Simulation summary

the first transition state in the aqueous cleavage of the Si-Ge bond of Si(GeH3)2F-GeH3 (a cluster model of SiGe) by water, 3 further explicit waters, in pure water, associative path; at this point: Si-O forms and 2 H transfers by ωB97M-V/SMD//B3LYP-D4 => Si-Ge Wiberg bond order (bond to the leaving group) 0.94, intrinsic atomic orbital charge on the central Si 0.74 e, intrinsic atomic orbital charge on the leaving Ge 0.18 e, Si-O Wiberg bond order (forming bond) 0.43
aluminum substituted for silicon at the (011) twin boundary in MnP-structured NiSi, solute concentration at the boundary of 1 atom/0.66 nm² by PBEsol (remark: not checked against measurements) => segregation energy from a substitutional site in bulk NiSi (negative if bound) (most stable site) 0.07 eV
zinc-blende SiGe (F-43m), Nb on Si's site, an ordered alloy, net spin 0 μB at charge +1 and 1 μB at charge 0 by HISS (remark: one vibration describes it poorly; one charge would lose its carrier to a band; such values missed their lab check) => Huang Rhys factor (charge +1, from the geometry of charge 0) 1.9, effective phonon energy (charge +1, along the +1/0 configuration coordinate) 13 meV, Huang Rhys factor (charge 0, from the geometry of charge +1) 46, effective phonon energy (charge 0, along the +1/0 configuration coordinate) 13 meV, emission width at 0 K (electron capture at charge +1) 0.06 eV
OH-terminated amorphous SiO2 (4.1 OH nm⁻²), band of the N-C stretch of CH3 bonded to N (mixed with the skeletal bend at Hf bonded to three N and O; N-C stretch of CH2 bonded to C and N; the higher in wavenumber of 2 such; 2 modes per cell) at the reacting site before the step O-H* + O-Hf(NEtMe)3* → (O)2Hf(NEtMe)2* + HNEtMe (earlier: Hf(NEtMe)4 binds at O-H and loses NEtMe as HNEtMe), simulation cell of 1.5 nm² by rev-vdW-DF2 (remark: such values missed their lab check in r2SCAN+rVV10; one small patch, and a learned potential made the glass) => harmonic wavenumber (intensity-weighted mean) 1102 cm-1
bare RuAl(110) surface, O atom (in OH; bonded to H, and to Al and 2 Ru of the surface; one of 2 alike) of reacted H2O2 (split into 2 × OH (on Al and Ru)), coverage = 1.00/nm2 by r2SCAN on r2SCAN+rVV10 geometries (remark: other products may be lower) => Bader charge of O (ground state) -1.40 e, Bader charge of O (with the core hole, counting its charge) -1.03 e, adsorbate's gain of Bader electrons with the core hole (which overstates the charge transfer) 0.43
*AlCl2F → *AlCl2 + *F on the Al/Ni-terminated NiAl(110) facet by RPBE//rev-vdW-DF2 (remark: this method puts whole depositions too far uphill) => reaction energy (each species adsorbed separately) 0.54 eV
amorphous HfO2 with 6.7 OH per nm², trichloro(cyclopentadienyl)hafnium adsorbed on a full inhibitor layer of (dimethylamino)trimethylsilane (bound by SiMe3(NMe2) + H* → SiC3H9* + C2H7N; 2.5 per nm²), less one molecule per cell,, 1.19 nm² cell, gas at 10 Pa by transition-state theory on HSE06-D3(BJ)//r2SCAN+rVV10 (remark: not checked against measurements; one patch of a glass that a learned potential made; with estimated vibrations) => log10 of the equilibrium fractional coverage by the intact molecule, ignoring reactions (250 °C) -1.1
InGaZnO4 in the amorphous state, Zn atom (bonded to 4 O; 2.85 Å from the defect) at an O vacancy (charge +2; the missing O was bonded to 1 Ga and 2 Zn; nearest metals Zn at 2.6 Å, Zn at 2.8 Å, Zn at 2.9 Å, Ga at 2.9 Å and Ga at 3.5 Å) by r2SCAN (remark: such values missed their lab check; a learned potential made the glass) => quadrupole coupling C_Q of ⁶⁷Zn -23.0 MHz, field-gradient asymmetry η 0.32
dissociation of adsorbed AlH2(acac) into adsorbed AlH2 and adsorbed acac on Al/Sc-terminated Al3Sc(111), acac: acetylacetonate by harmonic transition-state theory on RPBE//rev-vdW-DF2 (remark: the reactant is unbound in this method, so this means little) => log10 of the forward rate constant in s⁻¹ (200 °C) 10.4, log10 of the forward rate constant in s⁻¹ (300 °C) 10.9, log10 of the forward rate constant in s⁻¹ (400 °C) 11.2
diamond cubic Si, fluorine–oxygen complex (F_{i}–O_{i}), charge -1, Cs symmetry, atom: the defect's O, with 2 Si as neighbours by r2SCAN => single-atom (Einstein) wavenumber (stiffest axis, with all other atoms held) 877 cm-1, single-atom (Einstein) wavenumber (middle axis, with all other atoms held) 480 cm-1, single-atom (Einstein) wavenumber (softest axis, with all other atoms held) 177 cm-1
polar orthorhombic (Pca21) ZrO2 with N on 6.25% of the anion sites and compensating vacancies on 3.12% of the O sites, stress-free, Zr32O58N4 cell by PBEsol (remark: the polar phase is strongly distorted; a more distorted form of the stress-free polar phase is lower) => mean static permittivity (at fixed strain) 29.1, static permittivity along the long axis a (at fixed strain) 23.5, static permittivity along b (at fixed strain) 31.8, static permittivity along the polar axis c (at fixed strain) 32.1
slab model of the antipolar orthorhombic Pbca Hf0.5Zr0.5O2 (100) surface (free-standing, 5 cation layers), indices in the a, b, c = 10.0, 5.2, 5.1 Å setting, Hf/Zr alternating plane by plane, adsorbate-free by r2SCAN+rVV10 (remark: not checked against measurements) => mean cation Bader charge in cation layer 1 (counted from the face with the higher vacuum level) 2.58 e, mean cation Bader charge in cation layer 2 (counted from the face with the higher vacuum level) 2.65 e, mean cation Bader charge in cation layer 3 (counted from the face with the higher vacuum level) 2.67 e, mean cation Bader charge in cation layer 4 (counted from the face with the higher vacuum level) 2.66 e, mean cation Bader charge in cation layer 5 (counted from the face with the higher vacuum level) 2.58 e
an adlayer of atomic F on Al-terminated Al3Ta(110), 1.4 nm² cell by r2SCAN+rVV10//rev-vdW-DF2 (remark: not checked against measurements; the surface itself rearranges; may be far too high, as forms that rebuild the surface were set aside) => mean formation energy per adsorbate (15.1 per nm², against F2(g)) -4.56 eV, mean formation energy per adsorbate (18.6 per nm², against F2(g)) -4.48 eV, mean formation energy per adsorbate (20.1 per nm², against F2(g)) -4.45 eV
*CH3NCH2 → *CH2NCH2 + *H on the N/Ti-terminated TiN(100) facet by RPBE//rev-vdW-DF2 (remark: not checked against measurements) => reaction energy (each species adsorbed separately) 0.89 eV
Si-terminated IrSi(011) slab (axes b < a < c) carrying adsorbed SiClI2 by rev-vdW-DF2 (remark: some starts fell apart, so it may be short-lived) => net Bader charge on the adsorbate 0.21 e, work function change on adsorption (one adsorbate per 1.57 nm²) -0.22 eV, highest harmonic wavenumber of the adsorbate 522 cm-1
CaCu2Ge2 (#139) by r2SCAN + Boltzmann transport (remark: this method missed its lab check) => phonon-limited resistivity at 673 K (along a) 28.3 μΩ cm, phonon-limited resistivity at 673 K (along c) 17.2 μΩ cm, phonon-limited resistivity at 673 K (averaged over directions) 23.3 μΩ cm